Calculated properties

Q: What does r²SCAN with HSE06 band edges give for a Cl_S center in AgCu₂PS₄ in Pmn2₁, orthorhombic (4b (0.22 0.66 0.63), allowed μi giving the lowest defect E_form)?
A: The formation energy E_f of the defect with charge +1 for a Fermi level at the top of the valence band is 0.40 eV, the formation energy E_f of the defect with charge 0 for a Fermi level at the top of the valence band is 1.36 eV and the formation energy E_f of the defect with charge -1 for a Fermi level at the top of the valence band is 2.47 eV.